We ran r²SCAN with semicore states on a Ga atom (bonded to 4 O at 1.79 to 1.91 Å) in reduced-density amorphous InGaZnO4 (ρ = 5.24 g cm⁻³) (defect-free, melt-quenched sample 7) (remark: such values missed their lab check; a learned potential made the glass) and found that its ⁷¹Ga quadrupole coupling constant (C_Q) is -25.7 MHz.